- H_i near the a-SiO2/a-InGaZnO4 interface, amorphous SiO2 layer, 5.7 Å away from interface 1, bonded to 1 oxygen when the charge is +1 and to 1 silicon when it is -1: HSE (remark: one site in one model; includes a wider rearrangement of the stack; its depth differs with its charge; this method missed its lab check) effective correlation energy U (charge 0) -2.47 eV